Calculated properties

We ran HSE06 ΔSCF on a Hf atom (bonded to 6 O at 2.02 to 2.35 Å; bonded to the added O; 0.5 Å into the amorphous HfO2 from the interface) at interstitial O (charge 0; 0.5 Å into the amorphous HfO2 from the interface) in a stack of a-HfO<sub>2</sub> on a-InGaZnO<sub>4</sub> (remark: atoms' shifts narrowly missed their lab check; one small model of the interface; the frozen core made Hf's shifts 21% too large in test molecules) and found that its core-level Hf 4f binding-energy shift (relative to the mean line inside the amorphous HfO2 without the defect) is 0.49 eV.